InGaZnO4 with an amorphous structure, Zn atom (neighbours O at 1.92, 1.96 and 2.01 Å; H at 1.74 Å; nearest metal In at 3.09 Å; 1.74 Å from the defect) at an O vacancy holding one H (charge +1; as H on metal; the missing O was bonded to 3 In and 1 Zn; nearest metals Zn at 1.9 Å, In at 2.0 Å, In at 2.4 Å, In at 2.4 Å and Ga at 3.5 Å)
functional: r2SCAN ΔSCF
remark: not checked against measurements; a learned potential made the glass; without the cell's charged background, about 0.2 eV higher per unit of positive charge
core-electron binding energy shift ΔCEBE of Zn 2p from the Zn mean in the defect-free film: 1.11 eV